Computed values

At the PET-OMat-S (machine-learned potential) level, Bi3TeS3 [Cm] (remark: doubtful: it includes the strain energy of another functional's geometry) shows a ΔE_mix vs. R-3m Bi3Te4 and R-3m Bi3S4 of -5.839 meV atom⁻¹. At the rev-vdW-DF2 level, Bi6Te7S [Cm] (remark: doubtful) shows a ΔE_mix vs. R-3m Bi3Te4 and R-3m Bi3S4 of 15.88 meV atom⁻¹.